With r2SCAN+rVV10//rev-vdW-DF2, we obtain for the reaction Ti(CH3CH(CH2)O)(CH3CH(CH3)O)3* → Ti(CH3CH(CH3)O)3* + CH3CH(CH2)O* on Si/Ti-terminated C54-TiSi2(131) (axes a < b < c) (remark: the same calculation in rev-vdW-DF2 missed its lab check; the saddle has no imaginary mode on a rigid slab) an activation energy from the adsorbed reactant of 0.18 eV. With LC-ωPBE-D3(BJ)/SMD//B3LYP-D4, we obtain for the aqueous oxidation of the Si-H bond of Si(CH3)3-H (a cluster model of hydrogen-rich SiC or SiCO) by HO2⁻ (stepwise oxidative pathway, 1 M etchant, 3 added explicit waters) (remark: this method missed its lab check) a Δ‡G at 25 °C (greatest increase from the reactants or any preceding local minimum) of 135.8 kJ/mol and a decadic logarithm of the Eyring–Polanyi rate per bond in s⁻¹ at 25 °C with etchant at 1 mol dm⁻³ of -11.0. Calculations on an N dangling bond (backed by three Ga) (charge -1; 0.8 Å into the GaN from the interface at the N face (000-1) of GaN; nearest its centre are N at 0.0 Å, Ga at 1.8 Å and Ga at 1.9 Å) in a stack of Si3N4 on the polar faces of GaN with PBEsol on HSE06 geometries (remark: atoms' shifts narrowly missed their lab check; one small model of the interface) yield a defect-induced initial-state N 1s binding-energy shift for one atom 3.2 Å from the defect center (3rd highest value among 3 site types at that distance) of -0.58 eV, a defect-induced initial-state N 1s core-level shift averaged over 4 atoms at 3.2 Å from the defect centre, 2nd highest of the 3 groups at that distance of -0.45 eV, a defect-induced ΔEB(N 1s) (initial state, one atom 3.2 Å from the defect center, highest of 3 distinct values there) of -0.40 eV and an initial-state N 1s XPS shift produced by the defect at a single atomic site 3.4 Å from its center of -0.52 eV. Calculations on an ordered monolayer of the thiol C11H25NS (R-SH → RS* + ½ H2, R = 11-aminoundecyl) on clean Ta(110) (packing density 4.35 molecules/nm², 1 per supercell) with rev-vdW-DF2 (remark: not checked against measurements) yield a reaction energy per molecule relative to the uncoated surface and gas-phase molecules (negative = favorable) of -3.70 eV, a reaction energy per unit area relative to the uncoated surface and gas-phase molecules (negative = favorable) of -16.1 eV/nm² and a Φ_bare of 4.98 eV. With LAK with a full core hole on r2SCAN geometries, we obtain for an O atom (neighbours Zn at 1.93 Å (which has 4 O), Zn at 2.05 Å (5 O), Zn at 2.05 Å (6 O), In at 2.12 Å (6 O)) in amorphous indium-zinc oxide (1:1 In:Zn) (pristine, quenched model 6, 1 eV broadening, energies calibrated against the measured ZnO peak) (remark: such values missed their lab check; a learned potential made the glass) a photon energy at which the O K-edge absorption cross section first reaches 0.25 Mb of 531.98 eV, a center of mass of the O K-edge XAS spectrum between 528 and 548 eV of 538.60 eV, an energy position of peak 1 of 2 in the O K-edge X-ray absorption near-edge structure of 534.9 eV and an O K-edge absorption peak energy (2nd of 2 peaks) of 538.2 eV. Calculations on a Ga atom (bonded to 4 O; 3.40 Å from the defect) at an O vacancy holding one H (charge -1; as H on metal; the missing O was bonded to 3 Ga; nearest metals Ga at 2.0 Å, Ga at 2.0 Å, Ga at 2.6 Å, Ga at 2.7 Å and Ga at 3.0 Å) in amorphous Ga2O3 (a-Ga2O3) with r2SCAN (remark: such values missed their lab check; a learned potential made the glass; metals trap two of the electrons) yield a ⁷¹Ga C_Q of 11.7 MHz and a quadrupolar asymmetry of 0.80. Calculations on Pt at an interstitial site in zinc blende ZnSe (F-43m, No. 216) with HSE06 (remark: a lower state may be missing; spin-orbit coupling matters here, and is left out; less sure for a partly filled d or f shell; a charge may not be stable; the host's gap may be too narrow; this method missed its lab check) yield an E(+/2+) - E_VBM of 0.40 eV, an E_CBM - E(+/2+) of 2.02 eV, an E(0/+) - E_VBM of 0.56 eV and an E_CBM - E(0/+) of 1.86 eV. With HSE06, we obtain for the •Ge≡Ge3 defect near the Al2O3/Ge(001) interface (0.7 Å into the Ge from interface 1, the upper (001) face of Ge against Al2O3, total charge 0, reaction: Ge-H + H2O → Ge-OH + H2) (remark: one path at one site in one model; an end point may not be fully relaxed; more than one step, with one saddle converged; not checked against measurements) a transition-state energy relative to the isolated neutral passivated site and gas-phase H2O of 1.71 eV.